crystal	symmetry	system	functional	remark	result
diamond-cubic Ge	Fd-3m	Sn on Ge's site next to interstitial H, at the measured lattice, charge 0, spin 1/2, about C3v symmetry, nucleus: Ge with 4 Ge at 2.45 Å, 6.26 Å from the atom with the most spin, mean of 3 alike	HSE	this charge is never the stable one; sensitive to the k-mesh; the isotropic part lacks core polarization	smallest-magnitude principal value of the ⁷³Ge hyperfine tensor -4.71 MHz; intermediate-magnitude principal value of the ⁷³Ge hyperfine tensor -4.83 MHz; germanium-73 hyperfine interaction along the principal axis of strongest coupling -6.74 MHz
amorphous In-Ga-Zn-O (In:Ga:Zn = 2:3:1)	-	Ga atom (bonded to 4 O; 3.90 Å from the defect) at an O vacancy holding one H (charge +1; as H on metal; the missing O was bonded to 1 In, 1 Ga and 1 Zn; nearest metals In at 1.7 Å, Zn at 2.1 Å, Ga at 2.4 Å, In at 3.2 Å and In at 3.4 Å)	r²SCAN	such values missed their lab check; a learned potential made the glass; includes a lasting rearrangement of the glass	gallium-71 quadrupolar coupling C_Q 20.1 MHz; EFG asymmetry parameter η 0.60
Pt_2 on TiN(111):F, with F in all sites of the next N layer	-	energetically lowest form found, including reactive binding to the surface	GGA-PBEsol	the same calculation in r2SCAN+rVV10 missed its lab check; may include a change of the surface itself; it reacts with the surface, and a lower structure may well be missing; an idealized termination	energy gain per atom on clustering of isolated adatoms (positive if clustering is favorable) 0.55 eV
bare Ru(0001)	-	band of the bend of CH bonded to two C and Ru (the 7th highest in wavenumber of 7 such; 6 modes per cell) at the reacting site after the step RuCp2 → Ru(C5H5)* + C5H5*, 1.0 nm² cell	r2SCAN+rVV10	not checked against measurements; the product may have lower forms	absolute IR intensity A per cell (E-field perpendicular to the surface) 48 km/mol
a shorted capacitor of polar (Pca21) Hf0.5Zr0.5O2 (001) between Ti-ended TiN(111) electrodes	-	8 cation planes thick, ordered alloy, rock-salt TiN strained to fit the film, abrupt single-domain model, polarization counted from cubic fluorite, with Hf in place of all the outermost cations at its top interface, at the top electrode	spin-polarized r2SCAN+rVV10 on geometries relaxed without spin	the same calculation in r2SCAN+rVV10 missed its lab check; includes any change in the interface's bonding	switching-induced shift of the electron injection barrier (P away from minus toward the electrode) -0.20 eV
neutral complex [LaF₂(OH)(H₂O)₅] in water	-	distorted square antiprismatic, singlet	ωB97M-V/SMD//B3LYP-D4 with no outer waters	-	La partial atomic charge (IAO) 1.68 e; mean IAO charge of the coordinated fluorine atoms -0.70 e; average intrinsic atomic orbital (IAO) charge per coordinated water molecule 0.06 e; intrinsic atomic orbital (IAO) charge of the hydroxo ligand -0.60 e; IAO charge on the most positive H 0.425 e
Si	P6₃/mmc	hexagonal-diamond structure, in shear on (0001) along [2-1-10], other stresses relaxed	GGA-PBEsol	-	true shear stress at a shear strain of 1.4% 0.66 GPa; true shear stress at a shear strain of 3.5% 1.65 GPa; true shear stress at a shear strain of 7% 3.28 GPa; true shear stress at a shear strain of 10.5% 4.80 GPa; true shear stress at a shear strain of 14% 6.15 GPa; true shear stress at a shear strain of 17.5% 7.09 GPa
α-cristobalite SiO₂(101) surface with 4.9 single silanol groups per nm²	-	Cl atom (bonded to In; accepting 2 H bonds from O) of intact adsorbed InMe2Cl, surface coverage 0.61 nm⁻²	HSE06 ΔSCF on r2SCAN+rVV10 geometries	its lab check passed, but had no case like this	Cl 2p3/2 core-level binding energy (CLBE, from the surface's pre-adsorption vacuum level, aligned to one measured peak) 204.03 eV